DFT results

r²SCAN gives Na3ClBr2 (P-3m1, no. 164) a hole effective mass (harmonic mean over directions) of 1.178 mₑ, an arithmetic mean of the Voigt and Reuss shear moduli of 14.54 GPa, a VRH-averaged elastic modulus E of 36.27 GPa, an elastic stiffness coefficient c11 of 42.27 GPa and an elastic stiffness coefficient c12 of 13.47 GPa.
HSE predicts that RbBr3 (R-3m, no. 166) has a volume of 53.4 Å^3/atom.
r²SCAN+rVV10 gives Ru2CoCu5 (P3m1, no. 156) a magnetic moment per atom of 0.38 μB per atom.
rVV10 gives C8H9ClN2O3 (P-1, no. 2) a volume of 10.1 Å^3/atom.